Simulation summary

Q: What does PBEsol+DMFT at 600 K with no U on the anions, paramagnetic give for NiBi2O6 (P4_2/mnm, no. 136) (double counting: following, bands: pbesol, kelvin: 600)?
A: The paramagnetic DMFT band gap is 0.0 eV, the largest long-lived local moment along one axis in paramagnetic DMFT is 1.67 μ_B and the maximum instantaneous local moment along a single axis (DMFT) is 1.79 μ_B.